| crystal | symmetry | method | electronic density of states near the Fermi level (within about 0.2 eV) [states/eV per atom] | mean carrier speed at the Fermi energy [10⁵ m/s] |
|---|---|---|---|---|
| NiAuSb2 | No. 164 | optB88-vdW | 0.441 | 6.534 |